{"compound": "VRu₈Si₇", "space_group": "Pm3̄m", "method": "r2SCAN meta-GGA", "maximum atomic magnetic moment μ_max [Bohr magnetons]": 1.06, "μ0M [T]": 0.00, "modulus of the electron spin polarization P(EF) [%]": 0.00, "E(lowest non-FM order) − E(FM) [meV per magnetic atom]": -7}